First-principles data

MS-B86bl gives neutral antisite Ta on the W sublattice (next to 3 Mo, 4 Ta and 1 W) in trigonal Ta3W4Mo2 (P-3m1) (36-atom cell) an average DOS within approximately ±0.4 eV of the Fermi level of 0.542 states/eV per atom. HSE06 predicts that the (010) surface of V5Si (Cmmm) (18.3 Å film) has a calculated E_g of 0.00 eV. MACE-MPA-0 (machine-learned potential) gives orthorhombic ScMo5 (Cmmm) a ΔH_f of 0.01 eV per atom. r²SCAN gives SrO3 (Aea2) an electron effective mass m* of 1.22 m₀. r2SCAN+SOC predicts that a neutral Ru-on-Sn antisite in TiRuIrSn (I-4m2) (32-atom cell) has an average DOS within approximately ±0.4 eV of the Fermi level of 0.364 states/eV per atom. r2SCAN+D3(BJ) predicts that a neutral vacant Te site (2-fold site) in monoclinic As2Te5 (C2/m) (35-atom cell) has an average DOS within approximately ±0.4 eV of the Fermi level of 0.246 states/eV per atom. B3PW91 predicts that a neutral In vacancy (site 6 of 6) in In6GaAlN8 (Cm) (32-atom cell) has a total spin magnetic moment of the cell of 3 μ_B and a maximum local spin moment of 0.563 μ_B. PBEsol0 predicts that As on the Sb site in trigonal ordered Ba0.5Sr0.5AgSb (P-3m1) (1 in 8) has a calculated widest DOS gap near the Fermi level E_F of 1.064 eV and a calculated E_gap (HOMO-LUMO) of 1.064 eV. PBEsol gives tetragonal BaCo2N2 (I4/mcm) an average DOS within approximately ±0.2 eV of the Fermi level of 0.201 states/eV per atom. vdW-DF3-opt2 gives In on the Nb site in a sheet of NbTe2 (1 in 12) a WF of 5.24 eV. HISS predicts that a (010)-oriented surface of orthorhombic Ta4Pd (Fmmm) (9.0 Å film) has an average DOS within approximately ±0.2 eV of the Fermi level of 0.789 states/eV per atom. PBEsol predicts that monoclinic HfMnO4 (P2/c) (remark: not the ground state) has a directionally averaged hole effective mass (harmonic mean) of 1.988 m₀, a modulus of rigidity (Hill average) of 100.2 GPa, a Young's modulus E in the Hill approximation of 258.7 GPa, a maximum local spin moment of 2.442 μ_B, a ν_H of 0.292 and a polycrystalline longitudinal sound velocity of 6.438 km/s. PBEsol predicts that Fe on the Ti site (6-fold site) in hexagonal Ti4AlN3 (P63/mmc) (4.17% Fe) (remark: doubtful: the moment doesn't fit the electron count, so bands are partly filled on this k-mesh) has a total spin magnetic moment of the cell of 4.318 μ_B and a maximum local spin moment of 3.026 μ_B. PBEsol gives a (11-20)-oriented surface of rhombohedral Ir2CoPt (R3m) (5.4 Å film) a magnetic moment per atom of 0.52 μ_B/atom. vdW-DF-C09 predicts that monoclinic Cs2IrF2Br4 (C2/m) has a maximum local spin moment of 0.612 μ_B. In experiments on AlSb (zincblende, F-43m), the electron affinity is 3.65 eV. BLYP gives a (100)-oriented surface of tetragonal AlSb (P42/mnm) (18.7 Å film) an EA of 4.44 eV. OFR2 gives Sc substituting for Ni in Ni (Fm-3m) (1 in 27) (remark: doubtful) a total spin magnetic moment of the cell of 14.35 μ_B. r²SCAN predicts that a neutral N vacancy (site 3 of 3) in Nb5MoC3N3 (P3m1) (48-atom cell, from the pure elements) has an E_form of 2.51 eV. r2SCAN+rVV10 gives a neutral Sb vacancy in Ge2SbS3 (P-1) (36-atom cell) an average DOS within approximately ±0.4 eV of the Fermi level of 0.198 states/eV per atom. Experiment gives undoped LuPO4 (I41/amd) a band gap of 8.27 eV (approximate). optB88-vdW gives In on the Lu site in scheelite LuPO4 (1 in 4) a calculated widest DOS gap near the Fermi level E_F of 3.317 eV and a calculated E_gap (HOMO-LUMO) of 3.317 eV. r²SCAN predicts that triclinic LiCl2 (P-1) (remark: doubtful: it relaxed to a cell whose proportions differ from the given one's by over 8%) has a calculated minimum direct energy gap of 3.060 eV. HSE06 gives a (11-20)-oriented surface of rhombohedral Sc4Cu2ZnAl (R-3m) (7.0 Å film) a calculated E_g of 0.00 eV. r²SCAN predicts that the neutral Li interstitial in rhombohedral Ba4NiO6 (R-3c) (44-atom cell) has a total spin magnetic moment of the cell of 1 μ_B and a maximum local spin moment of 0.818 μ_B. r2SCAN+SOC gives As on the Si site in tetragonal MgLaPdSi2 (I-4m2) (1 in 10) (remark: doubtful: it includes the strain energy of another functional's geometry) a substitutional energy of -0.72 eV.